DFT results

With r2SCAN, we obtain for the C-C pair (C(P)–C(P)) in InP (charge state +2) (remark: leaves out electrons in basins with no nucleus) an In Bader charge (one atom, 4.6 Å from the defect center) of 0.62 e, an average Bader charge of 2 P atoms 5.1 Å from the defect center of -0.81 e and a P Bader charge (one atom, 5.8 Å from the defect center) of -0.82 e. Calculations on a surface In atom (bonded to 3 As, and to N of the adsorbate; 0.4 Å below the adsorbate-free surface's top heavy atom) beside intact adsorbed SiMe2(NMe2)2 on In0.5Ga0.5As(110) (clean surface) (coverage = 0.69/nm2) with r²SCAN on r²SCAN+rVV10 geometries (remark: the alloy is an ordered stand-in) yield an In Bader charge (ground state) of 0.89 e and a final-state Bader charge of In, including the core-hole charge of 0.99 e.